Calculated properties

Task: estimate the HSE06 result for SnCo<sub>3</sub>CaGe in P-6m2, hexagonal (on the lattice of CaRh3SnGe) (remark: doubtful).
Answer: spin polarisation near the Fermi level -30.16 %

Task: estimate the r2SCAN result for CrAu<sub>2</sub>O<sub>2</sub> in P-3m1, trigonal (on the lattice of Ag2CrO2).
Answer: spin polarisation near the Fermi level 84.94 % and largest spin moment on one atom 2.427 μB

Q: What does PBEsol give for Au<sub>5</sub>Mo in Cmmm, orthorhombic (remark: not the ground state)?
A: The spin polarisation near the Fermi level is -14.34 %, the shear modulus (Hill average) is 34.62 GPa, the Young's modulus (Hill average) is 97.45 GPa, the largest spin moment on one atom is 1.359 μB, the Poisson's ratio (Hill average) is 0.407 and the longitudinal speed of sound in a polycrystal is 3.531 km/s.

Task: estimate the LDA result for AgEu<sub>4</sub>As in Cmmm, orthorhombic.
Answer: spin polarisation near the Fermi level 52.30 % and largest spin moment on one atom 6.838 μB

Q: What does AM05 give for Cu<sub>2</sub>PdCoN in P4/mmm, tetragonal?
A: The spin polarisation near the Fermi level is -58.61 % and the largest spin moment on one atom is 1.220 μB.

Task: estimate the r2SCAN result for Nb<sub>2</sub>TiCN<sub>2</sub> in P3m1, trigonal.
Answer: spin polarisation near the Fermi level 18.88 % and largest spin moment on one atom 0.377 μB

Task: estimate the PBEsol result for ZnAuNd<sub>2</sub>Si<sub>2</sub> in P-6m2, hexagonal (at 6 GPa).
Answer: spin polarisation near the Fermi level 92.46 % and largest spin moment on one atom 3.264 μB

Task: estimate the PBEsol result for L12 Pt<sub>3</sub>Ni in Pm-3m, cubic (remark: doubtful).
Answer: spin polarisation near the Fermi level -44.15 %

Q: What does PBEsol give for Au<sub>2</sub>TiYGe<sub>2</sub> in P3m1, trigonal (remark: doubtful)?
A: The spin polarisation near the Fermi level is 28.41 %.

Task: estimate the LAK result for Al<sub>2</sub>TiInSb<sub>4</sub> in I-4, tetragonal.
Answer: spin polarisation near the Fermi level 100 % and largest spin moment on one atom 0.901 μB

Task: estimate the MS-B86bl result for ErFe2Si2 in I4/mmm (-2% biaxial strain in the (001) plane).
Answer: spin polarisation near the Fermi level -76.30 % and largest spin moment on one atom 2.641 μB

Q: What does PBEsol give for Ir<sub>5</sub>Cr in Cmmm, orthorhombic?
A: The spin polarisation near the Fermi level is 19.41 %, the shear modulus (Hill average) is 237.6 GPa, the Young's modulus (Hill average) is 584.9 GPa, the Poisson's ratio (Hill average) is 0.231, the longitudinal speed of sound in a polycrystal is 5.746 km/s and the transverse speed of sound in a polycrystal is 3.398 km/s.

Q: What does PBEsol give for Zn<sub>2</sub>Mn<sub>6</sub>CN in Fm-3m, cubic?
A: The spin polarisation near the Fermi level is -17.40 %, the shear modulus (Hill average) is 119.5 GPa, the Young's modulus (Hill average) is 303.3 GPa, the highest zone-centre vibration of the computed cell is 734.5 cm⁻¹, the energy of mixing from Mn3ZnC and Mn3ZnN in the Pm-3m structure is 0.697 meV/atom and the Poisson's ratio (Hill average) is 0.269.

Task: estimate the PBEsol result for Fe<sub>3</sub>Mn in Pm-3m, cubic.
Answer: spin polarisation near the Fermi level -27.55 %

Q: What does r2SCAN give for Cu2AlGa3O8 in R-3m?
A: The spin polarisation near the Fermi level is -90.10 % and the largest spin moment on one atom is 0.694 μB.

Task: estimate the r2SCAN+D3(BJ) result for VReS3Se in P3m1 (on the lattice of WReS3Se).
Answer: spin polarisation near the Fermi level -4.17 % and largest spin moment on one atom 0.825 μB